HSE06 run on wurtzite gallium nitride [No. 186], (Si_{Ga}–N_{i}) defect complex, charge +1, spin 1/2, about Cs symmetry, nucleus: Ga with 4 N at 1.93 to 1.95 Å, 4.55 Å from the atom with the most spin, mean of 2 alike finished: C_Q(⁶⁹Ga) = -5.58 MHz, asymmetry parameter η = 0.49, N↑ − N↓ in the atom's Voronoi cell = 0.002 electrons, p-orbital spin population in the atom's PAW sphere = 0.002 electrons